potassium sodium magnesium hydride (K$_2$Na$_2$Mg$_3$H$_{10}$) [I4/mmm] by r2SCAN -> total magnetic moment per atom 0.0 μ_B/atom
ZnGa$_2$GeN$_4$ [I-4] by HSE06 -> total magnetic moment per atom 0.0 μ_B/atom
holmium molybdenum carbide (Ho$_2$Mo$_2$C$_3$) [C2/m] by r2SCAN (remark: 4f moments left out) -> total magnetic moment per atom 0.0 μ_B/atom
fluorite-type PtSn$_2$ by r²SCAN+rVV10 -> total magnetic moment per atom 0.0 μ_B/atom
intermetallic LaCo$_2$Ga$_8$ [Pbam] by r2SCAN -> total magnetic moment per atom 0.0 μ_B/atom
molybdenum nitride (Mo$_2$N$_3$) [C2/m] by r2SCAN -> total magnetic moment per atom 0.0 μ_B/atom
LaNi2B2 [I4/mmm] by r2SCAN -> total magnetic moment per atom 0.0 μ_B/atom
intermetallic YRh [Cmcm] by PBE -> total magnetic moment per atom 0.0 μ_B/atom